Q: What does r2SCAN with spin–orbit coupling give for conduction-band electrons in Ta2MgN4 [No. 63] (remark: The undoped crystal's own electrons and holes change the coefficient by 10 μV/K or more up to 10¹⁸ per cm³ at 900 K, and the second set's often at heavier doping and lower temperature too. Those values hang on the gap, and on giving electrons and holes the same relaxation time. r2SCAN usually makes a gap too narrow. HSE06 gives these bands a gap of 1.29 eV)?
A: The maximum power factor divided by relaxation time at 300 K is 5.2 ×10¹⁰ W/(m K² s), the maximum power factor divided by relaxation time at 600 K is 15 ×10¹⁰ W/(m K² s) and the maximum power factor divided by relaxation time at 900 K is 28 ×10¹⁰ W/(m K² s).